DFT results

Within rev-vdW-DF2, the band of the antisymmetric N-H stretch of NH2 bonded to Hf (the lower in wavenumber of 2 such; one mode per cell) at the reacting site after the step N-HfCl2(NH2)* + NH3 → N-HfCl(NH2)2* + HCl (earlier: HfCl4 binds at N-H and loses Cl as HCl, then NH3 replaces the grafted group's Cl with NH2, releasing HCl) on β-Si3N4(0001) with NH2 and NH coverages of 6.0 and 6.0 nm⁻² (1.5 nm² surface cell) (remark: such values missed their lab check in r2SCAN+rVV10; the product may have lower forms) is found to have a harmonic wavenumber of 3398 cm-1.

An ordered monolayer of the amine C12H27N (R-NH2 → RNH2*, R = dodecyl) on bare NiAl(110) (4.33 molecules per nm², 1 per cell) was studied in optB88-vdW on rev-vdW-DF2 geometries (remark: not checked against measurements; noisy by about 0.05 eV), where its work function of the uncoated surface equals 4.92 eV.

Within optB88-vdW//rev-vdW-DF2, Al(CH3)3Cl* + Cu* → Al(CH3)2Cl* + Cu(CH3)* on θ-CuAl2(101) with mixed Al/Cu termination (remark: the same calculation in rev-vdW-DF2 missed its lab check; the barrier may be too low, as DFT didn't follow the whole path; a lower minimum lies just before the saddle) is found to have an activation barrier from the separately adsorbed reactants of 0.42 eV.

A Zn atom (bonded to 4 O; 3.76 Å from the defect) at an O vacancy (charge +2; the missing O was bonded to 2 In and 2 Zn; nearest metals Zn at 2.2 Å, In at 2.5 Å, Zn at 2.6 Å, In at 2.6 Å and Zn at 3.3 Å) in a-InZnO (In:Zn = 1:2) was studied in LAK on r2SCAN geometries (remark: such values missed their lab check; a learned potential made the glass), where its quadrupole coupling C_Q of ⁶⁷Zn equals 17.1 MHz.

Within ωB97M-V/SMD//B3LYP-D4, the first transition state in the aqueous oxidation of the Si-C bond of Si(OH)2F-CH2SiH3 (a cluster model of SiC or SiCO) by H2O2 (3 further explicit waters, etchant at 1 mol/L, multistep oxidation; at this point: Si-O forms and H transfer) is found to have a Si-C Wiberg bond order (bond to the leaving group) of 0.75, an intrinsic atomic orbital charge on the central Si of 1.82 e, an intrinsic atomic orbital charge on the leaving C of -1.12 e and a Si-O Wiberg bond order (forming bond) of 0.36.

The Zn_Ga–H_i complex in GaP (global-minimum configuration found for each charge state) was studied in HSE (remark: not checked against measurements), where its relaxation volume (charge 0) equals 9.5 Å³, its slope of the formation energy with tensile biaxial strain in the (001) plane (charge 0) equals -60 meV/%, its slope of the formation energy with tensile strain under uniaxial stress along [110] (charge 0, minimum over orientations) equals -38 meV/% and its slope of the formation energy with tensile strain under uniaxial stress along [110] (charge 0, maximum over orientations) equals -20 meV/%.

Within RPBE, a single Ga atom adsorbed on Al(111) (remark: the same calculation in r2SCAN+rVV10 missed its lab check on barriers) is found to have a hopping diffusion barrier in the easiest direction of 0.044 eV.

an MFM capacitor of tetragonal (P4mm) PbZr0.5Ti0.5O3 (001) with its TiC(001) top and bottom electrodes shorted (17 cation planes thick, ending in PbO, ordered alloy, rock-salt TiC strained to fit the film, abrupt single-domain model) was studied in RPBE on r2SCAN+rVV10 geometries (remark: the same calculation in HSE06 missed its lab check; the electrode is strained by up to 7.7%; a band edge is near the Fermi level in r2SCAN+rVV10, so carriers may spill into the film), where its electron barrier (interface that the polarization points away from) equals 1.34 eV, its electron barrier (interface that the polarization points toward) equals -0.03 eV, its hole barrier (interface that the polarization points away from) equals 1.17 eV and its hole barrier (interface that the polarization points toward) equals 2.54 eV.

Within r²SCAN, a recoiling B atom in BN (hexagonal BN structure, atom with 3 N neighbours, 192 atoms at 0 K, lattice from r2SCAN+rVV10, recoil direction [-0.54 -0.46 1 0.4] (43° from a bond), passing 0.8 Å from the B atom 5.0 Å along the path, one run with a 32.6 eV recoil) (remark: not checked against measurements; run without spin, though a magnetic state lies lower) is found to have an energy stored in the relaxed damage of 14.42 eV.

Within LC-ωPBE-D3(BJ)/SMD//B3LYP-D4, the Ti-N bond-breaking reaction in wet etching of an oxidized titanium nitride surface (modeled as the cluster TiF3-NHTi(OH)3) by aqueous HF (3 additional explicit waters, etchant concentration 1 mol/L, via initial coordination of the entering group to the metal) (remark: this method missed its lab check; the change with temperature is unreliable; the metal has fewer neighbors than in many solids, so may react far more easily than its film; the metal may hold too few waters; ωB97M-V's barriers on metals are below measured ones; forms with a further bridge, which can be much lower, were left out) is found to have a log10 of the Eyring rate per bond in s⁻¹ (80 °C, 1 mol/L of etchant) of 7.3.

Within r²SCAN, Sb on Si's site with added H near the interface of nitrided SiO2 on the polar faces of 4H-SiC (3.1 Å into the 4H-SiC from interface 1, the Si face, (0001), of 4H-SiC against nitrided SiO2) (remark: one site in one model; its depth differs with its charge; the same calculation in HSE06 missed its lab check) is found to have a transition level above valence band of 4H-SiC (+2/0) of 0.65 eV.

A Mo atom (bonded to 6 C) of intact adsorbed Mo(CO)6 on amorphous HfO2 with 6.7 F atoms/nm² (0.84 nm⁻² coverage) was studied in PBEsol ΔSCF on r2SCAN+rVV10 geometries (remark: not checked against measurements; one small patch, and a learned potential made the glass; the surface is metastable, as it has a lower form; less sure for a transition metal in a compound), where its core-level Mo 3d5/2 binding-energy shift (relative to Mo bonded to 6 C in gaseous hexacarbonylmolybdenum) equals -0.11 eV.

Within RPBE//rev-vdW-DF2, the reaction Ni(dmap)2* → Ni(CH3N(CH3)CH2C(CH3)O)(dmap)* + H* on Ni/Si-terminated NiSi(111) precovered with 2.6 Si per nm² (1.54 nm² cell, dmap: 1-dimethylamino-2-propoxide) (remark: the barrier may be too high, as the path starts above the reactants' lowest state; the clean surface was searched harder than the layer; it binds differently on the clean surface) is found to have an energy of the transition state less that on the clean surface, both relative to the gas of 1.36 eV.

Within rev-vdW-DF2//r2SCAN+rVV10, the reaction O-H* + (O)2Zr(NMe2)2* → (O)3Zr(NMe2)* + HNMe2 (later ligand exchange; following O-H* + Zr(NMe2)4 → O-Zr(NMe2)3* + HNMe2 and then O-H* + O-Zr(NMe2)3* → (O)2Zr(NMe2)2* + HNMe2; the grafted Zr is bonded to four O of the surface) on hydroxylated monoclinic ZrO2(-111), with 4.5 bridging OH per nm² (1.33 nm² cell) (remark: r2SCAN+rVV10 missed its lab check on barriers; may be largely strain; the path ends above the lowest product, and the step's own rise may be far lower) is found to have an overall barrier (largest rise from any state to a later one, desorption included) of 1.63 eV.

Within ωB97M-V with measured sublimation enthalpies, the reaction Pt(acac)2(g) + 6/5 (CH3)2NNH2(g) → Pt(s) + 6/5 CH3NCH2(g) + 12/5 C2H2(g) + 6/5 HCN(g) + 4 CO(g) + 29/5 H2(g) (acac: acetylacetonate) (remark: this method missed its lab check) is found to have a reaction enthalpy at 298 K of 9.47 eV.

An O atom (bonded to 2 Ga and 1 Zn; 2.02 Å from the defect) at interstitial H (charge +1; as a hydroxyl; nearest metals Ga at 2.6 Å, In at 2.7 Å, In at 2.7 Å, Zn at 3.2 Å and Ga at 3.2 Å) in amorphous indium gallium zinc oxide with an atomic ratio of In:Ga:Zn = 2:3:1 was studied in r²SCAN (remark: not checked against measurements; a learned potential made the glass; includes a lasting rearrangement of the glass; without the cell's charged background, about 0.2 eV higher per unit of positive charge; with the core hole its sign may differ), where its initial-state O 1s binding-energy shift (relative to its element's mean in the defect-free film) equals 0.24 eV and its initial-state O 1s binding-energy shift (relative to the same atom without the defect) equals 0.20 eV.

The Hf_Al–N_i complex in AlN (charge +1, spin 1/2, about C1 symmetry, nucleus: Al with 4 N at 1.86 to 1.89 Å, 5.21 Å from the atom with the most spin) was studied in r2SCAN on HSE06 geometries (remark: the isotropic part lacks core polarization), where its isotropic ²⁷Al hyperfine coupling a equals 6.95 MHz and its axial ²⁷Al hyperfine coupling b (A∥ = a + 2b) equals 0.95 MHz.

Within LDA on r2SCAN+rVV10 geometries, a shorted capacitor of polar (Pca21) Hf0.5Zr0.5O2 (111) between Ru(0001) electrodes (6 cation planes thick, ordered alloy, hcp Ru strained to fit the film, abrupt single-domain model, polarization counted from cubic fluorite, with Ge in place of all the outermost cations at its top interface, at the top electrode) (remark: the same calculation in r2SCAN+rVV10 missed its lab check; includes any change in the interface's bonding) is found to have a change in the electron barrier on polarization switching (pointing away from the electrode minus toward it) of 0.14 eV.

An O atom (bonded to 1 Ga at 1.82 Å, 1 Hf at 2.01 Å and 1 In at 2.19 Å; 2.2 Å from the defect's centre; 0.9 Å into the amorphous InGaZnO4 from the interface) at an O vacancy (charge 0; 0.9 Å into the amorphous InGaZnO4 from the interface) in a stack of amorphous InGaZnO4 with an amorphous HfO2 overlayer was studied in r2SCAN ΔSCF on HSE06 geometries (remark: atoms' shifts narrowly missed their lab check; one small model of the interface), where its core-level O 1s binding-energy shift (relative to the same atom without the defect) equals -0.35 eV.

Fe_Si in zinc blende SiC (3C polytype, charge -1, spin 5/2, about Td symmetry, nucleus: C with 3 Si at 1.85 Å and 1 Fe at 2.00 Å, 2.0 Å from the atom with the most spin, mean of 4 alike) was studied in PBEsol on HSE06 geometries, where its isotropic ¹³C hyperfine coupling a equals 0.32 MHz, its axial ¹³C hyperfine coupling b (A∥ = a + 2b) equals 2.79 MHz and its net spin on the atom (in its Voronoi cell) equals 0.178 electrons.

Within r2SCAN+rVV10//rev-vdW-DF2, SiH4* → SiH3* + H* on Mo(110) precovered with 6.2 I/nm² (supercell area of 1.12 nm²) (remark: the same calculation in rev-vdW-DF2 missed its lab check on clean surfaces' barriers; the saddle is mainly another motion than the bond's breaking; the clean surface's value is doubtful; it binds differently on the clean surface) is found to have an energy of the transition state less that on the clean surface, both relative to the gas of 2.63 eV.

Within ωB97M-V/SMD//B3LYP-D4, the rupture of the Ga–O linkage of Ga(OH)2(H2O)–OSi(OH)3 (a molecular model of gallium silicate) on reaction with HCl in water (reactants plus 3 explicit H2O, preformed etchant complex conc. 1 M, incoming group attaches to the metal first) (remark: this method missed its lab check; includes the metal's uptake of water; the metal may hold too few waters; forms with a further bridge, which can be much lower, were left out) is found to have a Gibbs energy of the reactant complex relative to the separated reactants (25 °C) of -38.7 kJ/mol.

Within r2SCAN on HSE06 geometries, Tc on Ti's site in rutile TiO2 (P42/mnm) (charge +2, spin 1/2, about C2 symmetry, nucleus: Ti with 6 O at 1.93 to 2.07 Å, 3.63 Å from the atom with the most spin, mean of 4 alike) (remark: not checked against measurements) is found to have a quadrupole coupling eQVzz/h of ⁴⁷Ti of -21.8 MHz.

Within RPBE on r2SCAN geometries, Ag diffusion by exchange with a vacancy in orthorhombic IrSi (Pnma) (at an Ir lattice site with a paired Ir vacancy, cell axes ordered b < a < c, rich limits bounded by the pure elements or by spontaneously forming vacancies, no competing compounds included) (remark: the same calculation in r2SCAN missed its lab check; an upper bound; diffusion in real samples may be far faster) is found to have an activation energy of diffusion with equilibrium vacancies (Ir-rich) of 4.52 eV and an activation energy of diffusion with equilibrium vacancies (Si-rich) of 3.19 eV.

Within r2SCAN+rVV10, the ligand transfer F* + AlCl(CH3)2 → Cl* + AlF(CH3)2, which hands Cl to a top Sn atom (originally bonded to 6 F) on (001) surface of SnF4 (1.65 nm² supercell) (remark: not checked against measurements) is found to have an adsorption energy before reaction (negative if bound) of -1.49 eV, a reaction energy (from the separated reactants to the separated products) of -0.51 eV, a reaction energy (from the separated reactants to the adsorbed products, before desorption) of -1.77 eV and a desorption energy of the gaseous product of 1.25 eV.

The etch step Cl2(g) → Cl (on 1 Ge) + Cl (on 1 O) (Cl2 breaking its Cl-Cl bond) on bare rutile GeO2(110) (1.07 nm² cell) was studied in HSE06-D3(BJ)//r2SCAN+rVV10 (remark: sensitive to the slab's thickness), where its theoretical gap of the thin slab with its surface states (before the step) equals 3.49 eV, its highest occupied level of the slab (before the step, relative to vacuum) equals -9.17 eV, its lowest unoccupied level of the slab (before the step, relative to vacuum) equals -5.68 eV, its theoretical gap of the thin slab with its surface states (at the transition state) equals 2.99 eV and its theoretical gap of the thin slab with its surface states (with the products adsorbed) equals 3.08 eV.

a bilayer of GaSe-type GaInTe2 (Te-Ga-In-Te from the bottom) on GaSe-type GaInTe2 (Te-In-Ga-Te from the bottom) sliding from AbbA BaaB to AbbA CbbC stacking (sites labeled bottom to top, uppercase for anions and lowercase for cations) was studied in r2SCAN+rVV10 (remark: not checked against measurements; the shear stress is rough), where its peak interlayer shear stress (out of AbbA CbbC stacking) equals 332 MPa.

Within r2SCAN+rVV10 with HSE06 band edges, Li_i in cubic In3AlAs4 (P-43m) (chemically ordered alloy, elemental reservoirs (Δμi = 0 for all species)) (remark: a lower state may be missing; not checked against measurements) is found to have a formation energy with Fermi level in mid gap of -1.01 eV and a most stable charge with Fermi level in mid gap of 1 e.

Within r2SCAN+rVV10, a single Ru adatom at a type-A step edge (square microfacet) of Zn(0001) (remark: the adatom is metastable, as it's lower once it enters or rearranges the surface; the adatom is partly embedded, or the surface buckles under it; probably depends on the cell's size) is found to have a distance to the nearest Zn atom (at the step's foot) of 2.33 Å, a Bader charge (at the step's foot) of -0.48 e and a magnitude of its Hirshfeld spin moment (at the step's foot) of 0.45 μB.

A vacancy of Ga next to interstitial H in zinc-blende GaSb (F-43m) (charge -2, C3v symmetry) was studied in HSE06 at r2SCAN's lattice, where its bond length H-Sb (at the defect, 64-site cell, one k-point) equals 1.709 Å.

Within r²SCAN, an O atom (neighbours Ga at 1.82 Å (which has 4 O), Zn at 1.87 Å (3 O), Zn at 1.90 Å (4 O); 2.38 Å from the defect) at an O vacancy holding two H (charge 0; as two H on metals; the missing O was bonded to 1 Ga and 3 Zn; nearest metals Zn at 1.7 Å, Zn at 2.0 Å, Ga at 2.3 Å, Zn at 2.9 Å and Ga at 3.2 Å) in amorphous indium gallium zinc oxide with an atomic ratio of In:Ga:Zn = 1:3:2 (remark: not checked against measurements; a learned potential made the glass; with the core hole its sign may differ) is found to have an initial-state O 1s binding-energy shift (relative to its element's mean in the defect-free film) of -1.12 eV and an initial-state O 1s binding-energy shift (relative to the same atom without the defect) of -1.37 eV.

Within HSE06 on r2SCAN geometries, an O atom (bonded to 1 Ga and 2 Zn; 3.18 Å from the defect) at an O vacancy holding one H (charge +1; as H on metal; the missing O was bonded to 2 Ga and 1 Zn; nearest metals Ga at 1.6 Å, Zn at 1.9 Å, Ga at 2.1 Å, Zn at 3.4 Å and Zn at 3.7 Å) in a-GaZnO (Ga:Zn = 2:1) (remark: such values missed their lab check; a learned potential made the glass) is found to have a quadrupole coupling C_Q of ¹⁷O of 3.50 MHz.